r2SCAN gives a Sn-for-Bi substitution in Bi4Au3Gd3 in I-43d, No. 220 (1 out of 16) (remark: doubtful) a net spin magnetization integrated over the cell of 85 Bohr magnetons. r2SCAN gives a Ga-for-C substitution in PtK2C6N6 in P-31m, No. 162 (1 out of 18) a net spin magnetization integrated over the cell of 1 Bohr magnetons and a maximum local spin moment of 0.611 Bohr magnetons. LDA gives a neutral missing I atom (site 2 of 2) in a sheet of zirconium(II) iodide (supercell size: 36 atoms) (remark: doubtful: the moment doesn't fit the electron count, so bands are partly filled on this k-mesh) a net spin magnetization integrated over the cell of 0.869 Bohr magnetons and a maximum local spin moment of 0.219 Bohr magnetons. PBEsol+SOC gives a N-for-S substitution in plutonium(III) oxysulfide in P-3m1, No. 164 (1 out of 6) (remark: doubtful: the moment doesn't fit the electron count, so bands are partly filled on this k-mesh) a net spin magnetization integrated over the cell of 54.64 Bohr magnetons, a maximum local spin moment of 4.526 Bohr magnetons and a magnitude of the largest atomic orbital magnetic moment of 2.088 Bohr magnetons. BEEF-vdW predicts that a neutral missing O atom in TiCr2O4 in C2/c, No. 15 (supercell size: 28 atoms) has a net spin magnetization integrated over the cell of 0.002 Bohr magnetons and a maximum local spin moment of 3.508 Bohr magnetons. r2SCAN predicts that a P-for-Se substitution in Fe2SrOSe2 in Pmmn, No. 59 (1 out of 8) (remark: not the ground state) has a net spin magnetization integrated over the cell of 33 Bohr magnetons and a maximum local spin moment of 3.410 Bohr magnetons. PBEsol gives neutral H at an interstitial site in CuYSe2 in P3m1, No. 156 (supercell size: 36 atoms) a net spin magnetization integrated over the cell of 0.998 Bohr magnetons and a maximum local spin moment of 0.177 Bohr magnetons. r²SCAN+D3(BJ) gives a Se-for-N substitution (site 2 of 2) in orthorhombic beryllium silicon nitride in Pna2_1, No. 33 (1 out of 32) a net spin magnetization integrated over the cell of 1 Bohr magnetons and a maximum local spin moment of 0.080 Bohr magnetons. r²SCAN+D3(BJ) predicts that In substituting for Si in SiS2 in P21/c (1 in 12) has a net spin magnetization integrated over the cell of 1 Bohr magnetons and a maximum local spin moment of 0.159 Bohr magnetons. r²SCAN+rVV10 gives C substituting for P (site 4 of 5) in In5GaP5As in P3m1 (1 in 20) (remark: doubtful) a net spin magnetization integrated over the cell of 0.474 Bohr magnetons and a maximum local spin moment of 0.049 Bohr magnetons. PBEsol gives a Sb-for-Fe substitution in rhombohedral bismuth iron oxide (1 out of 8) (remark: doubtful: the moment doesn't fit the electron count, so bands are partly filled on this k-mesh) a net spin magnetization integrated over the cell of 4.1 Bohr magnetons and a maximum local spin moment of 3.490 Bohr magnetons. r2SCAN predicts that a neutral Zr antisite on the Ba site (site 2 of 2) in Ti2ZrBa3O9 in P-3m1, No. 164 (supercell size: 30 atoms) (remark: doubtful: the moment doesn't fit the electron count, so bands are partly filled on this k-mesh) has a net spin magnetization integrated over the cell of 1.823 Bohr magnetons and a maximum local spin moment of 0.909 Bohr magnetons.